Computed values

[r2SCAN] Y5Ir4Sn in P4/mmm, #123: hydrostatic bulk modulus = 106 GPa
[r2SCAN+rVV10] C8H14I2N2 in Cmce, #64: calculated least direct gap = 1.08 eV, calculated band gap with spin-orbit coupling = 0.97 eV
[r2SCAN] Ca2MoO5 in C2: electron density of states mass = 13 m_e, effective density of conduction states at 300 K = 1.2e+21 per cm³, distance to the next conduction band = 0.01 eV, hole mass = 2.7 m_e, hole density of states mass = 4.6 m_e, effective density of valence states at 300 K = 2.5e+20 per cm³
[r2SCAN] TlAg2AsO4 in I-42m, #121: electron mass (in the ab plane) = 0.61 m_e, electron mass (along c) = 0.57 m_e
[r2SCAN] Sc2CoZn in Fm-3m, #225: absorption of a small sphere in water (400 to 700 nm) = 17 μm²/μm³, absorption of a small sphere in water (700 to 1350 nm) = 9.9 μm²/μm³
[r2SCAN+U] Rb3Cr(OH)6 in R-3c, #167: electron density of states mass = 0.54 m_e, effective density of conduction states at 300 K = 9.9e+18 per cm³, distance to the next conduction band of its spin = 0.88 eV, hole density of states mass = 31 m_e, effective density of valence states at 300 K = 4.4e+21 per cm³, distance to the next valence band of its spin = 0.00 eV
[r2SCAN+rVV10] SrLa3Y2Te6 in C2/m: nearest neighbours (Y–Te) = 3.08 Å, nearest neighbours (La–Te) = 3.19 Å, nearest neighbours (Sr–Te) = 3.19 Å
[r2SCAN+U] V4O5F7 in P1: distance to the next valence band of its spin = 0.12 eV